Calculated properties

La2ScTaO7 (Cmmm) was studied in PBE, where its V/N equals 14.5 Å³ per atom.

Within SevenNet-l3i5 (machine-learned potential), ordered Cd0.5Zn0.5O (P3m1) (-1% [0001] uniaxial strain) (remark: without LO-TO splitting) is found to have a maximum zone-center phonon frequency (no LO-TO splitting) of 525 cm⁻¹.

GeZr2O6 (C222) was studied in PBE, where its average ε∞ equals 2.759 and its static refractive index n(0) averaged over directions equals 1.661.

TiCoIrAl (Pmmm) (ε_biax = -1% in the (010) plane) was studied in PBE (remark: doubtful), where its E(ε) − E(0) equals 3.272 meV atom⁻¹.